First-principles data

crystal	space group	case	theory	result
LaGeI	P-3m1	neutral native Ge interstitial (Ge_i), supercell of 24 atoms	r2SCAN+D3(BJ)	density of states within about 0.4 eV of the Fermi level 0.248 states/eV per atom
Mg-Ti-Cu compound MgTiCu4	F-43m	Hf on the Ti site (HfTi), 1 in every 4 substituted	r²SCAN	density of states within about 0.4 eV of the Fermi level 0.566 states/eV per atom
Sr2ZrAlO6	Fm-3m	neutral Sr-on-Zr antisite, 40-atom cell	r²SCAN	density of states within about 0.4 eV of the Fermi level 0.632 states/eV per atom
Fe-Ir compound FeIr3	P4/mmm	Ca on the Fe site (CaFe), 1 in every 8 substituted	r²SCAN	density of states within about 0.4 eV of the Fermi level 0.904 states/eV per atom; spin polarisation near the Fermi level 4.19 %; net spin moment of the cell 3.724 μB; largest spin moment on one atom 3.254 μB
Hf5TaC4N2	P-3m1	-	r2SCAN+SOC	density of states within about 0.4 eV of the Fermi level 0.177 states/eV per atom
Sc4SnC2Sb	P-6m2	-	r²SCAN	density of states within about 0.4 eV of the Fermi level 0.306 states/eV per atom
Ir-Pt compound Ir3Pt	P4/mmm	Ni on the Pt site (NiPt), 1 in every 8 substituted	r²SCAN	density of states within about 0.4 eV of the Fermi level 1.041 states/eV per atom
lanthanum molybdenum nitride LaMoN2	P4/mmm	-	LDA	density of states within about 0.4 eV of the Fermi level 0.346 states/eV per atom